DFT results

formula	system	theory	remark	binding energy (positive if bound) relative to interstitial H 4.8 Å into the GaN (Fermi level at the VBM of GaN) [eV]	binding energy (positive if bound) relative to interstitial H 4.8 Å into the GaN (Fermi level at mid-gap of GaN) [eV]	binding energy (positive if bound) relative to interstitial H 4.8 Å into the GaN (Fermi level at the CBM of GaN) [eV]
Fe on Ga's site with added H near the interface of SiO2 on the polar faces of GaN	3.2 Å into the GaN from interface 1, the Ga face, (0001), of GaN against SiO2	DFT-r2SCAN	one site in one model; its depth differs with its charge; not checked against measurements	0.64	1.08	1.75